Simulation summary

When the etch step (*O)Si(OH)3 + H2O(g) → *OH + Si(OH)4(g) (H2O breaking the last Si-O back bond, with a neighbouring group of the surface as the proton's relay; once the site has reacted with 1 H2O) on OH-covered amorphous SiO2 (4.1 nm⁻²) (at a site where one Si atom starts bonded to O at 1.61, O at 1.62, O at 1.63, O at 1.64 Å, 1.45 nm² cell) is calculated with transition-state theory on rev-vdW-DF2//r²SCAN+rVV10 (remark: r2SCAN+rVV10 missed its lab check on barriers; one patch of a glass that a learned potential made; one site of one small amorphous model; the products lie above the transition state; the surface is metastable, as it has a lower form), the log10 of the reaction rate per free site (s⁻¹) from the gas at 1 Torr and 25 °C is -7.9, the log10 of the reaction rate per free site (s⁻¹) from the gas at 1 Torr and 250 °C is -4.1, the log10 of the reaction rate per free site (s⁻¹) from the gas at 1 Torr and 600 °C is -2.0, the log10 of the rate coefficient in s⁻¹ for crossing the activation barrier from the adsorbed state, 25 °C is -6.0, the log10 of the rate coefficient in s⁻¹ for crossing the activation barrier from the adsorbed state, 250 °C is 1.6 and the log10 of the rate coefficient in s⁻¹ for crossing the activation barrier from the adsorbed state, 600 °C is 5.5.